Simulation summary

AcPaPt2P2 (space group P-3m1) / r2SCAN, from the Fermi surface / ⟨ω_p⟩ 1.83 eV
BaTl2Bi (space group Fm-3m) / GGA-PBEsol / D_calc 9.77 g/cm³ / total density of states (TDOS) at E_F 0.82 per eV per atom
NaAgSe (space group Cmcm) / r2SCAN+rVV10 / net magnetic moment μ 0.00 μB per atom
Bi₂ScO₄I (space group P4/mmm) / r²SCAN / static dielectric constant used in the polaron calculation 29.9
YCu₄In (space group F4̄3m) / r²SCAN / V/N 15.4 Å^3/atom
Hg₂SO₃F₂ (space group P2₁/m) / r2SCAN+D4 / V/N 19.2 Å^3/atom
K2Si4O9 (space group P63/m) / r²SCAN / D_calc 3.07 g/cm³ / energy relative to the most stable decomposition products -6 meV/atom / energy of cohesion 5.93 eV per atom; vs lab value: K2Si4O9 (phase not stated): density = 2.335 g/cm³
KNaSb₂S₄ (space group C2) / G0W0 with spin-orbit coupling / calculated energy band gap 2.32 eV
Ba₂NiTiO₅ (space group P4/mmm) / r2SCAN+rVV10 / D_calc 6.21 g/cm³ / energy of cohesion 5.92 eV per atom
Th₂N₂Te (space group I4/mmm) / HSE / calculated minimum direct energy gap 2.34 eV
Cs₂ZrO₃ (space group Cmcm), temperature: 300 / self-consistent phonons (a learned potential corrected by r2SCAN, on DFT's structure as the potential relaxed it when warm) / onset temperature of phonon stability (SCPH, ML potential corrected to r²SCAN) 0.0 K
LiSrWN₃ (space group Cc) / r²SCAN / D_calc 5.82 g/cm³ / energy relative to the most stable decomposition products 17 meV/atom / energy of cohesion 5.25 eV per atom
La₁₀Dy₂Al₃Sn (space group Pm) / r²SCAN (remark: 4f moments left out) / net magnetic moment μ 0.00 μB per atom
NaLiNiH₅ (space group Pmmm) / r²SCAN / D_calc 2.14 g/cm³ / energy relative to the most stable decomposition products 26 meV/atom / energy of cohesion 2.64 eV per atom / total density of states (TDOS) at E_F 0.08 per eV per atom
CrSe (space group Cccm) / HSE / calculated energy band gap 2.03 eV
SrHBr (space group P4/nmm) / r²SCAN / pressure derivative of the average refractive index (dn/dP) 15.00 10⁻³ per GPa / largest stress-optical coefficient 3.1 per TPa / highest AO figure of merit for longitudinal acoustic waves 14 10⁻¹⁵ s³/kg